Calculated properties

The recoil ejection of Al from the surface of fluorinated α-Al2O3(0001) (15.3 bridging F nm⁻²) (kick along the outward normal to the Al atom, which has 6 Al-O bonds to the surface and lies 2.89 Å below the highest atom, 1.37 nm² cell at 0 K) was studied in RPBE on r²SCAN geometries (remark: not checked against measurements), where its energy to remove a neutral Al atom to infinity without relaxation equals 15.77 eV. A primary In recoil in InP (F-43m) (bonded to 4 P, 144-atom cell at 0 K, kicked about 3° off [111], 3° from pointing at a bonded neighbour, on a line that passes 0.1 Å from the P atom 2.5 Å ahead, one trajectory after a recoil of 11.9 eV) was studied in HSE06 on r²SCAN geometries (remark: not checked against measurements), where its highest potential energy of any trajectory frame, referenced to the ideal crystal equals 10.60 eV. N on Ge's site next to N on Ge's site in diamond-cubic Ge (Fd-3m) (at the measured lattice, charge 0, D3d symmetry) was studied in r2SCAN (remark: the cell may be too small), where its average distance between the other of the two defect N atoms and its 3 neighbouring Ge atoms in a supercell of 64 lattice sites sampled at a single k-point equals 1.940 Å, its average N–Ge bond length over 3 bonds to one of the defect's two N atoms in a 64-site supercell with one k-point equals 1.940 Å and its total spin magnetic moment equals 0 Bohr magnetons. the gas-phase protolysis MoO2(acac)2 + N2H4 → MoO2(NH2NH)(acac) + Hacac (Hacac: acetylacetone (enol), acac: acetylacetonate) was studied in ωB97M-V//ωB97X-D3(BJ) (remark: this method missed its lab check on transition metals' reaction enthalpies), where its reaction enthalpy ΔH_r (298 K) equals 48.1 kJ/mol, its ΔG_rxn (100 °C, 1 bar) equals 38.9 kJ/mol, its ΔG_rxn (200 °C, 1 bar) equals 35.9 kJ/mol, its ΔG_rxn (300 °C, 1 bar) equals 32.8 kJ/mol and its ΔG_rxn (400 °C, 1 bar) equals 29.6 kJ/mol. A defect pair of Mg at the Zn position and a F interstitial defect in InGaZnO4 (P2/m) (with its cations ordered, net spin 2 μB at charge +1 and 1 μB at charge 0, in a metastable form at charge 0) was studied in DD-r²SCAN (remark: the same atoms are lower as another defect; the spin is unsure), where its donor level (+1/0) above E_v equals 1.05 eV and its donor level (+1/0) below E_c equals 3.03 eV. The band of the bend of CH bonded to two C and Ru (mixed with the C-C stretch of CH bonded to two C and Ru; the 3rd highest in wavenumber of 6 such; 2 modes per cell) at the reacting site after the step RuCp2 → Ru(C5H5)* + C5H5* on bare W(110) surface (1.1 nm² cell) was studied in r²SCAN+rVV10 (remark: not checked against measurements; the product may have lower forms), where its IR intensity per cell from the dynamic dipole normal to the surface equals 0.2 km/mol. Within ωB97M-V//ωB97X-D3(BJ), the gas-phase dissociation CoH(cod)⁺ (rearranged) → CoH⁺ + cod (cod: 1,5-cyclooctadiene) (remark: not checked against measurements; a ground state's spin is unsure; spin-contaminated) is found to have a dissociation energy D_0 of 3.21 eV. Within DD-PBE0 on HSE06 geometries, a defect pair of Ti at the Mg position and a H interstitial defect in MgO (charge 0, spin 1/2, about Cs symmetry, nucleus: O with 5 Mg at 2.11 to 2.12 Å and 1 Ti at 2.18 Å, 2.18 Å from the atom with the most spin) is found to have an isotropic hyperfine interaction with the oxygen-17 nucleus of 1.48 MHz, an anisotropic ¹⁷O hyperfine coupling constant b (A∥ = a + 2b) of -2.36 MHz, a ¹⁷O quadrupolar coupling constant C_Q of -0.65 MHz and a site spin magnetisation (Voronoi-cell integration) of 0.019 electrons. A Pd interstitial defect in C-type Dy2O3 was studied in DD-RSH-CAM (remark: a lower state may be missing; this method missed its lab check on levels), where its luminescence band width at 300 K for capture of an electron by the defect with charge +2 equals 0.75 eV. Within ωB97X-D3(BJ), the gas-phase ligand exchange Rh(acac)(cod) + AlCl3 → Rh(cod)Cl + Al(acac)Cl2 (acac: acetylacetonate, cod: 1,5-cyclooctadiene) is found to have an entropy change of the reaction at 298 K and 1 bar of 18.2 J/(mol K) and a ZPE correction to ΔH_rxn of 0.6 kJ/mol. an O dangling bond (backed by one Si) with added H near the interface of amorphous SiO2 on monolayer MoS2 (0.7 Å into the amorphous SiO2 from interface 2) was studied in r²SCAN+rVV10 (remark: one site in one model; includes a wider rearrangement of the stack; the defect moves or rebonds away from this site; a lower structure may be missing; the same calculation in HSE06 missed its lab check), where its binding energy E_b referenced to an isolated H atom, positive for a bound state, with the defect charge unchanged at 0 equals 5.14 eV and its E_b relative to an isolated H atom (positive if bound), E_F at the valence-band maximum of monolayer MoS2 equals 4.39 eV. Within HSE06 on r²SCAN geometries, an In atom (bonded to 5 O; 2.89 Å from the defect) at an O vacancy (charge 0; the missing O was bonded to 2 In and 1 Ga; nearest metals Ga at 1.6 Å, In at 1.7 Å, In at 2.7 Å, In at 2.9 Å and Ga at 3.4 Å) in amorphous In-Ga-O with In:Ga = 1:2 (remark: such values missed their lab check, which had only other elements; a learned potential made the glass) is found to have a ¹¹⁵In C_Q of 201 MHz. the reaction Si2H6* + Cl* -> SiH3SiH2* + HCl* on silicon-terminated CoSi2(111) precovered with 9.0 Cl/nm² (1.12 nm² cell) was studied in harmonic transition-state theory on RPBE//rev-vdW-DF2 (remark: the surface itself rearranges; the layer rearranges into a higher form than its reference, and a lower one may exist; the barrier may be too high, as the path starts above the reactants' lowest state; may include a further rebuilding of the surface), where its log10 of the forward rate coefficient in s⁻¹ per surface site at 200 °C, for unit coverages of the reactants equals -25.5, its log10 of the forward rate coefficient in s⁻¹ per surface site at 300 °C, for unit coverages of the reactants equals -19.1 and its log10 of the forward rate coefficient in s⁻¹ per surface site at 400 °C, for unit coverages of the reactants equals -14.6. B diffusion along the Σ19 (116)[1-10] symmetric tilt grain boundary in bcc Mo was studied in r2SCAN (remark: this method missed its lab check; may depend on the cell's width), where its E_m of interstitial B along [33-1] equals 3.30 eV. An In atom (bonded to 5 O; to 4 O without the defect; 3.80 Å from the defect) at an O vacancy (charge 0; the missing O was bonded to 2 In and 2 Ga; nearest metals Ga at 1.7 Å, In at 2.3 Å, Ga at 2.4 Å, In at 2.5 Å and Ga at 3.5 Å) in amorphous In-Ga-O with In:Ga = 3:1 was studied in r2SCAN (remark: not checked against measurements; a learned potential made the glass; the structure isn't a minimum in HSE06; it may ionize in a larger cell; with the core hole its sign may differ), where its initial-state In 1s core-level binding energy shift relative to the In average in the defect-free film equals 0.47 eV and its In 1s binding energy shift without final-state effects, relative to the same atom in the absence of the defect equals 0.22 eV. Within HISS, Pd at the Zr position in monoclinic ZrO2 (P2_1/c) (net spin 1 μB at charge -1 and 0 μB at charge -2, in a metastable form at charge -1) (remark: such values missed their lab check) is found to have a structural relaxation energy of the q = -1 state from the atomic positions of the q = -2 state of 0.99 eV, a Huang–Rhys S of the final charge state -1 after a vertical transition at the geometry of charge state -2 of 41, an effective phonon energy at charge -1, -1/-2 configuration coordinate of 19 meV, a structural relaxation energy of the q = -2 state from the atomic positions of the q = -1 state of 1.52 eV, a Huang–Rhys S of the final charge state -2 after a vertical transition at the geometry of charge state -1 of 54 and an effective phonon energy at charge -2, -1/-2 configuration coordinate of 24 meV. Within r2SCAN, a vacancy of Sn in rutile SnO2 (P42/mnm) (net spin 0 μB at charge 0 and 1 μB at charge -1, in a metastable form at charge 0) (remark: the same atoms are lower as another defect; a lower electronic state was found; such values missed their lab check) is found to have a structural relaxation energy of the q = 0 state from the atomic positions of the q = -1 state of 0.79 eV. Within r²SCAN+rVV10, the reaction Pb* + 2 F* + HNMe2(g) → Pb vacancy + PbF(NMe2)(g) + HF(g) at a top Pb atom (originally bonded to 7 F) on β-PbF2 (111) surface (1.35 nm² cell) (remark: this method missed its lab check on which materials etch; may include a rearrangement of the surface; the vacancy's form may be peculiar to r2SCAN+rVV10) is found to have an overall reaction energy per removed atom of 3.53 eV. Within HSE06, As on La's site in cubic La2O3 (Ia-3) (on the 8a site with 6 O neighbours at a mean 2.45 Å) (remark: a further charge may be stable) is found to have a most positive thermodynamically stable charge state of 2 e and a lowest stable defect charge state of 0.00 e. The band of the skeletal bend at N bonded to two C, Ru and Ta (mixed with the Ta-N stretch of N bonded to two C, Ru and Ta; rock of CH3 bonded to N; the higher in wavenumber of 2 such; 2 modes per cell) at the reacting site after the step Ta(NMe2)5 → Ta(NMe2)4* + NMe2* on bare Ru(0001) surface (1.0 nm² cell) was studied in r²SCAN+rVV10 (remark: the product may have lower forms), where its contrib. of named motion to band equals 39 %. A defect pair of Zr at the Al position and a H interstitial defect in AlN (charge +1, spin 1/2, about Cs symmetry, nucleus: Al with 4 N at 1.88 to 1.90 Å, 3.63 Å from the atom with the most spin) was studied in DD-PBE0 on HSE06 geometries (remark: this charge is never the stable one; the sign means little, as η is near 1), where its ²⁷Al quadrupolar coupling constant equals -1.69 MHz. Within B3LYP-D4/C-PCM, the aqueous oxidation of the Si-Si bond of SiH2-SiH2 in the ring SiH2(SiH2)4 (a cluster model of amorphous silicon) by peracetic acid (3 further explicit waters, etchant at 1 mol/L, multistep oxidation) (remark: this method missed its lab check) is found to have a ΔG at 25 °C from the lower to the upper of the two points defining the ωB97M-V barrier of 105.5 kJ/mol. An O atom (bonded to 4 Zn; 2.68 Å from the defect) at interstitial H (charge +1; as a hydroxyl; nearest metals Zn at 2.4 Å, Zn at 2.4 Å, Zn at 2.5 Å, Zn at 2.8 Å and Zn at 2.8 Å) in amorphous In-Zn oxide (In:Zn = 1:5) was studied in r2SCAN (remark: such values missed their lab check; a learned potential made the glass), where its NQCC C_Q for ¹⁷O equals -2.07 MHz and its quadrupolar asymmetry parameter η_Q equals 0.32. Within PBEsol on HSE06 geometries, Se at the O position in beta-Ga2O3 (charge +1, spin 1/2, on the O site with 3 Ga at a mean 1.91 Å, about C1 symmetry, nucleus: Se with 3 Ga at 2.32 to 2.51 Å and 1 O at 2.56 Å, part of the defect and with the most spin) (remark: this charge is never the stable one) is found to have a site spin magnetisation (Voronoi-cell integration) of 0.476 electrons. Within r2SCAN, a Zn atom (bonded to 4 O at 1.93 to 2.05 Å) in amorphous In-Zn-O with In:Zn = 1:1 (defect-free, quenched sample 6) (remark: such values missed their lab check; a learned potential made the glass) is found to have a ⁶⁷Zn NQCC (C_Q) of 17.5 MHz and a quadrupolar asymmetry parameter η_Q of 0.64. the [Fe(C5H7O2)2(H2O)2]⁺ cation in water (octahedral, sextet, ligand bound by 4 carbonyl O; ligand, in any protonation state: acetylacetonate) was studied in ωB97M-V/SMD//B3LYP-D4 with no outer waters, where its energy of the highest occupied molecular orbital equals -9.207 eV, its LUMO energy (may be a diffuse state) equals -1.448 eV, its gas-to-solution transfer energy (continuum solvent model) equals -231.7 kJ/mol and its μ (center-of-mass origin) equals 6.35 D. Within PBEsol on HSE06 geometries, Os at the Zn position in ZnO (charge +3, spin 1/2, about Cs symmetry, nucleus: O with 4 Zn at 1.93 to 1.99 Å, 3.94 Å from the atom with the most spin, mean of 2 alike) is found to have an isotropic hyperfine interaction with the oxygen-17 nucleus of -4.40 MHz, an anisotropic ¹⁷O hyperfine coupling constant b (A∥ = a + 2b) of -1.27 MHz, a ¹⁷O quadrupolar coupling constant C_Q of -0.44 MHz and a site spin magnetisation (Voronoi-cell integration) of 0.007 electrons. Within DLPNO-CCSD(T)/CBS//B3LYP-D4 plus ωB97M-V/SMD solvation, the breaking of the Si-O bond of Si(OH)3-OH with H3PO4 as the aqueous etchant (no further explicit waters, etchant at 1 mol/L, associative path) (remark: this method missed its lab check) is found to have a ΔG‡(25 °C, largest rise from reactants or any earlier minimum) of 65.1 kJ/mol and a log10 of the Eyring rate constant per bond (s⁻¹) at 25 °C and 1 M etchant of 1.4. a substitutional chlorine impurity (Cl_O) in an amorphous oxide of Ga and Zn in the atomic ratio 2:1 (Fermi level at the conduction band minimum, against ½Cl2 and ½O2) was studied in DD-PBE0 (remark: a learned potential made the glass; not checked against measurements), where its σ of the defect formation energy E^f over all sampled sites for q = +1 equals 0.56 eV. titanium-doped HfO2, orthorhombic, space group Pbcn (No. 60), 12.5% cation-site doping (clamped to the polar phase's (001) plane at -2% biaxial strain, in its own lowest orientation, one quasi-random Hf28Ti4O64 cell) was studied in r2SCAN (remark: not checked against measurements), where its theoretical band gap (counting any defect levels) equals 3.76 eV. An O atom (bonded to 1 Ga and 2 Zn; 3.24 Å from the defect) at an O vacancy holding one H (charge -1; as H on metal; the missing O was bonded to 1 Ga and 2 Zn; nearest metals Zn at 1.3 Å, Zn at 2.0 Å, Ga at 2.7 Å, Ga at 3.2 Å and Ga at 3.4 Å) in amorphous Ga-Zn-O with Ga:Zn = 1:2 was studied in r2SCAN (remark: such values missed their lab check; a learned potential made the glass; metals trap two of the electrons, and in HSE06 such forms are almost never as stable as charge +1; the sign means little, as η is near 1), where its NQCC C_Q for ¹⁷O equals 4.77 MHz and its quadrupolar asymmetry parameter η_Q equals 0.95. Within PBEsol ΔSCF on r²SCAN geometries, a Zr atom (bonded to 4 O at 2.02 to 2.17 Å and 1 N at 2.22 Å; 2.0 Å from the defect's centre; 2.3 Å into the monoclinic ZrO2(010) from the electrode's outer plane) at an O vacancy (2.0 Å into the monoclinic ZrO2(010) from the electrode's outer plane) in a stack of TiN(001)/m-ZrO2(010)/TiN(001) stack (remark: atoms' shifts narrowly missed their lab check; one small model of the interface; the stack has a lower, rebuilt form; the stack's own moments are left out; a final state screened by an electron from the metal, up to 1 eV under the poorly screened one; the oxide's binding energies are probably too high) is found to have a ΔBE (Zr 3d, Fermi-referenced solid minus vacuum-referenced ZrF4 gas) of -9.86 eV.